r2SCAN+rVV10 gives the Pt-Au-Bi compound PtAu2Bi6 in No. 162 a free-carrier plasma frequency of 4.47 eV, a Fermi-surface rms average of vF of 7.05 ×10⁵ m/s, a ρ0λ product of 18.8 ×10⁻¹⁶ Ω m², a minimum plasma energy ħω_p of 4.22 eV, a largest principal plasma frequency of 4.59 eV and a resistivity × MFP along the best axis of 18.6 ×10⁻¹⁶ Ω m².